## aqueous [VOF2(HF)2(H2O)]⁺, distorted octahedral, singlet
B3LYP-D4/C-PCM with no outer waters results
minimum vanadium-to-fluorine bond distance: 1.729 Å
maximum bond length r_max(V–F): 1.742 Å
shortest bond length from V to HF: 2.228 Å
longest bond length from V to HF: 2.387 Å
V–O(oxo) bond distance: 1.542 Å
r(V–O_water): 1.959 Å

## [VO2F3]²⁻ anion in water, trigonal-bipyramidal geometry, singlet state
B3LYP-D4/C-PCM with no outer waters results
minimum vanadium-to-fluorine bond distance: 1.891 Å
maximum bond length r_max(V–F): 1.912 Å
V–O(oxo) bond distance: 1.634 Å

## aqueous [VF3(H2O)3] complex, octahedral structure, 2S + 1 = 3
B3LYP-D4/C-PCM with no outer waters results
minimum vanadium-to-fluorine bond distance: 1.851 Å
maximum bond length r_max(V–F): 1.875 Å
distance from V to the nearest coordinated water oxygen: 2.126 Å
greatest vanadium–oxygen bond length to an aqua ligand: 2.185 Å